crystal, method, remark, result
Ca4As2O (001)/BaGeF6 (10-10), r²SCAN+rVV10, -, work of separation 0.332 J/m²; shortest distance across 2.37 Å; interface dipole 0.232 eV
"In (110)/YPtSb (110), coincidence cell 3", r²SCAN+rVV10, this method failed a lab check: work of separation, work of separation 1.46 J/m²
SrHfO3 (001)/RbBr (110), r²SCAN+rVV10, -, work of separation 0.639 J/m²; shortest distance across 2.63 Å; interface dipole 1.62 eV
Pm-3m RuAl(110) on Im-3m Mo(110), r²SCAN+rVV10, -, work of separation 5.16 J/m²; shortest distance across 2.43 Å; contact potential 0.152 eV
Ni3Sn4 (001)/TiAlN2 (001) [rock salt (100)], r²SCAN+rVV10, -, work of separation 2.23 J/m²; shortest distance across 1.98 Å; contact potential 2.74 eV
GeSe (001)/La2Hf2O7 (110), r²SCAN+rVV10, -, work of separation 0.632 J/m²; shortest distance across 1.88 Å; interface dipole 1.53 eV
R-3 ZnTiO3(10-14) on F-43m InP(110), r²SCAN+rVV10, -, work of separation 0.380 J/m²; shortest distance across 1.68 Å; interface dipole 0.431 eV
MgSiAs2 (101)/Ge (110), r²SCAN+rVV10, -, work of separation 1.37 J/m²; shortest distance across 2.38 Å; interface dipole -0.552 eV